an isolated pair of neutral Si and Kr atoms (lowest electronic state found, relative to the separate atoms) was studied in scalar-relativistic CCSD(T) (remark: not checked against measurements), where its energy relative to the separated atoms at R = 1.8 Å equals 5.167 eV, its energy relative to the separated atoms at R = 2 Å equals 2.449 eV, its energy relative to the separated atoms at R = 2.2 Å equals 1.157 eV, its energy relative to the separated atoms at R = 2.4 Å equals 0.527 eV, its energy relative to the separated atoms at R = 2.6 Å equals 0.215 eV and its energy relative to the separated atoms at R = 2.8 Å equals 0.063 eV. the gas-phase dissociation α-terpinene → C10H15 (SMILES C[C](C)C1=CC=C(C)CC1) + H (parent molecule: 1-isopropyl-4-methyl-1,3-cyclohexadiene) was studied in CCSD(T)//ωB97X-D3(BJ) (remark: not checked against measurements), where its dissociation energy at 0 K equals 3.36 eV. Within B3LYP-D4/C-PCM, aqueous Si(OPO(OH)2)(OH)2-NHSiH3 (starting species, no attack yet on the dash-marked bond) is found to have a d(Si–N) for the bond to the leaving group of 1.685 Å. Within HSE06 on r²SCAN geometries, an O atom (bonded to 3 In and 1 Zn; 2.81 Å from the defect) (the higher in coupling of 2 such) at an O vacancy holding one H (charge +1; as H on metal; the missing O was bonded to 4 In; nearest metals In at 2.2 Å, In at 2.3 Å, In at 2.5 Å, In at 2.7 Å and Zn at 2.9 Å) in amorphous In-Zn mixed oxide with a molar In-to-Zn ratio of 5:1 (remark: such values missed their lab check; a learned potential made the glass; the sign means little, as η is near 1) is found to have a ¹⁷O C_Q of -1.48 MHz. Within hybrid DFT (HSE06), substitutional iridium on the silicon site in beta-silicon carbide (charge state +1) (remark: from a small supercell, whose images affect the defect strongly) is found to have an onsite force constant Φ$_{ii}$ of the iridium atom along any direction of 24.4 eV/Å². (diisopropylamino)silane adsorbed on a full inhibitor layer of (dimethylamino)trimethylsilane (bound by SiMe3(NMe2) → SiC5H14N* + ½ H2; 2.0 per nm²) on bare molybdenum(110) (1.54 nm² supercell) was studied in r²SCAN+rVV10 (remark: its electronic state is in doubt), where its closest H···H contact between the adsorbed molecule and the inhibitor layer equals 2.15 Å, its height of the precursor's Si relative to the undisturbed layer's topmost non-H atom equals 3.3 Å and its net Bader charge of the adsorbed molecule equals -0.01 e. the gas-phase oxidative addition Ru(PhEt) + NH3 → RuH(PhEt)(NH2) (PhEt: ethylbenzene) was studied in r²SCAN-D4//ωB97X-D3(BJ) (ωB97X-V for some structures) (remark: the same calculation in ωB97M-V missed its lab check on transition metals' reaction enthalpies), where its reaction enthalpy ΔH$_{r}$ (298 K) equals -197.9 kJ/mol. Within transition-state theory on HSE06-D3(BJ)//r²SCAN+rVV10, the reaction BuSH → SBu* + H* (by S-H scission; BuSH = butanethiol) on amorphous MoO$_{3}$ with 4.1 OH/nm² (model of the native oxide on Mo) (1.46 nm² slab cell, gas phase at 10 Pa) (remark: r2SCAN+rVV10 missed its lab check on sticking probabilities; an upper limit; from a constrained structure, not a true saddle; one patch of a glass that a learned potential made; with estimated vibrations) is found to have a log10 of the rate constant from the adsorbed state in s⁻¹ at 250 °C of 0.7. the gas-phase reaction GaF3(SMe2) → GaF3 + Me2S was studied in PBE0-D3(BJ) (remark: this method missed its lab check), where its BDE at 298 K equals 129.6 kJ/mol and its molar reaction entropy Δ_rS_m at 298 K and 1 bar equals 146 J/(mol K). Cu substituting for one Ni atom at a depth of 0.1 Å in Ni/Si-terminated NiSi(010) (cell edges b₀ < a₀ < c₀) was studied in RPBE on rescaled rev-vdW-DF2 geometries (remark: the same calculation in rev-vdW-DF2 missed its lab check on pure metals), where its substitution energy ΔE$_{sub}$ (Cu source: solid Cu, Ni sink: bulk ferromagnetic Ni) equals 0.59 eV and its segregation energy relative to the equivalent site 5.0 Å below the surface (negative if this site is favored) equals -0.67 eV. the aqueous cleavage of the Si-O bond of Si(OH)3-OSi(OH)3 (a cluster model of SiO2) by HF2⁻ (3 further explicit waters, etchant at 1 mol/L, associative path) was studied in DLPNO-CCSD(T)/CBS//B3LYP-D4 plus ωB97M-V/SMD solvation (remark: this method missed its lab check), where its ΔG of the product complex vs. separated reactants (25 °C) equals -1.1 kJ/mol. H$_{2}$O/m-ZrO$_{2}$(001) (clean surface) (intact molecule, surface coverage 0.93 nm^-2) was studied in rev-vdW-DF2//r²SCAN+rVV10 (remark: the surface is metastable, as it has a lower form; at best metastable, as a reacted form is lower in r2SCAN+rVV10), where its adsorption energy, defined as E(adsorbate/surface) − E(surface) − E(free adsorbate) equals -1.34 eV.